DFT results

| formula | case | functional | remark | result |
|---|---|---|---|---|
| Mo(110) (clean surface) | reaction [C6H6N]* + Si(OH)(OtBu)3 → OH* + [C6H6N]Si(OtBu)3* (Si(OH)(OtBu)3 = tris(tert-butoxy)(hydroxy)silane) at a full inhibitor layer of aniline (bound by aniline → C6H6N* + ½ H2; 2.6 per nm²), less one molecule per cell,, in-plane cell area 1.54 nm², pressure of the gas 10 Pa | transition-state theory on r²SCAN+rVV10 | not checked against measurements; with estimated vibrations | Arrhenius activation energy of the reaction from the adsorbed state at 250 °C 1.32 eV; log10 of the prefactor of the reaction from the adsorbed state in s⁻¹ at 250 °C 12.2; log10[k(250 °C)/s⁻¹] for the adsorbed precursor state reacting -0.6; log10 of the reverse rate constant in s⁻¹ at 250 °C 1.2; log10(r_fwd / s⁻¹) per site at 250 °C, reverse reaction neglected -3.2 |
| m-HfO2(-111) with surface hydroxyls present as bridging OH (2.3 nm⁻²) and terminal OH (2.3 nm⁻²) | reaction Ru(tmm)(CO)3 → RuC7H6O3* (in which the surface's O-H bond parts; Ru(tmm)(CO)3 = tricarbonyl(trimethylenemethane)ruthenium) at a full inhibitor layer of (dimethylamino)trimethylsilane (bound by SiMe3(NMe2) + H* → SiC3H9* + C2H7N; 3.1 per nm²), less one molecule per cell,, in-plane cell area 1.31 nm², pressure of the gas 10 Pa | transition-state theory on optB88-vdW//r²SCAN+rVV10 | not checked against measurements; the reference layer relaxed to a lower form; with estimated vibrations | Arrhenius activation energy of the reaction from the adsorbed state at 250 °C 0.99 eV; log10[k(250 °C)/s⁻¹] for the adsorbed precursor state reacting 3.5; log10 of the reverse rate constant in s⁻¹ at 250 °C 6.9; log10(r_fwd / s⁻¹) per site at 250 °C, reverse reaction neglected -5.5 |
| amorphous SiO2 with 4.1 OH per nm² | reaction O-H* + SiH2I2 → O-SiH2I* + HI at a full inhibitor layer of (dimethylamino)trimethylsilane (bound by SiMe3(NMe2) + H* → SiC3H9* + C2H7N; 2.8 per nm²), less one molecule per cell,, 1.45 nm² cell, gas at 10 Pa | transition-state theory on optB88-vdW//r²SCAN+rVV10 | not checked against measurements; from a constrained structure, not a true saddle; one patch of a glass that a learned potential made; the slab has a lower form; with estimated vibrations | Arrhenius activation energy of the reaction from the adsorbed state at 400 °C 0.90 eV; log10[k(400 °C)/s⁻¹] for the adsorbed precursor state reacting 5.3; log10 of the reverse rate constant in s⁻¹ at 400 °C 4.8; log10 γ (γ = reaction probability per collision) at 400 °C -7.6 |
| bare amorphous Al2O3 | reaction RuCp2 → Ru(C5H5)* + C5H5* (RuCp2 = bis(cyclopentadienyl)ruthenium), 1.11 nm² cell, gas at 10 Pa | transition-state theory on HSE06-D3(BJ)//r²SCAN+rVV10 | r2SCAN+rVV10 missed its lab check on sticking probabilities; a lower path may exist; includes a rearrangement of the surface; one patch of a glass that a learned potential made | Arrhenius activation energy of the reaction from the adsorbed state at 250 °C 2.61 eV; log10[k(250 °C)/s⁻¹] for the adsorbed precursor state reacting -11.1; log10(r_fwd / s⁻¹) per site at 250 °C, reverse reaction neglected -13.1 |